Calculations on TaWS2Se2 in P3m1, No. 156 with r2SCAN meta-GGA yield a density of states within about 0.2 eV of the Fermi level of 0.409 states/eV per atom.
Calculations on BaAl2ZrO6 in I-42m, No. 121 with HSE06@PBE yield a calculated smallest direct gap of 4.768 eV.
With DFT (PBEsol), we obtain for Mn2CoCuSb2 in R3m, No. 160 (remark: doubtful: it includes the strain energy of another functional's geometry) a formation energy of 0.01 eV/atom.
Calculations on ZnY2Se4 in I-42m with DFT (PBE) yield a calculated smallest direct gap of 1.679 eV.
With DFT (PBEsol), we obtain for CoNi3Si8 in Cmmm, No. 65 ((001)-plane biaxial strain: +1%) a longest distance from Ni to its first shell of neighbours of 2.355 Å and a strain normal to the (001) plane of -0.667 %.
Calculations on NbMoCSi in P3m1, No. 156 (P3m1 site ordering, fraction of unlike pairs = 14%) with r2SCAN meta-GGA yield a volume of 13.2 Å³/atom.
Calculations on a sheet of Sb4Se3Te3 (+1.5% biaxial strain in its plane) with LAK yield a calculated band gap of 0.84 eV.
With DFT (PBE), we obtain for InGa3N4 in Pc, No. 7 a lattice constant a of 6.323 Å, a lattice constant b of 5.734 Å, a lattice constant c of 6.298 Å, a density of 6.185 g/cm³, a mean distance to the nearest neighbour of 1.987 Å and a β of the conventional cell of 116.7 °.
Calculations on FeMnPdNi in Pmmm, No. 47 with DFT (PBEsol) yield a density of states within about 0.2 eV of the Fermi level of 1.037 states/eV per atom, a mean Fermi velocity of 3.105 10⁵ m/s and a largest spin moment on one atom of 3.232 μB.
Calculations on LiFe6Ge3Si in R3m, No. 160 (-3.6% [0001] uniaxial strain) with DFT (PBE) yield a mean transverse strain of 0.783 %.
Calculations on Co4Ni3Cu in Pmmm, No. 47 (-1.5% [010] uniaxial strain) with EAM (force field) yield an energy relative to the unstrained cell of 0.816 meV/atom and a uniaxial stress, positive in tension of -1.554 GPa.
With DFT (PBE), we obtain for NiSn4 in Ccce, No. 68 a density of 7.553 g/cm³, a mean distance to the nearest neighbour of 2.737 Å, a lattice constant a of 6.360 Å, a lattice constant b of 11.62 Å, a lattice constant c of 6.351 Å and a mean distance from the Ni site to its 8 nearest neighbours of 2.744 Å.
With DFT-LDA, we obtain for CdSiAs2 in P3m1, No. 156 (P = 3 GPa) a volume of 22.7 Å³/atom.
Calculations on a sheet of Zr2Se3S3 (-1% biaxial strain in its plane) with DFT-LDA yield an energy relative to the unstrained cell of 1.956 meV/atom and a mean in-plane stress, positive in tension of -1.262 N/m.
Calculations on Na2PtCl6 in Fm-3m, No. 225 with PBE0@PBE yield a calculated band gap of 3.68 eV.
With DFT-LDA, we obtain for AlGaO3 in R32, No. 155 (remark: without LO-TO splitting) a highest zone-center phonon of 723 cm-1.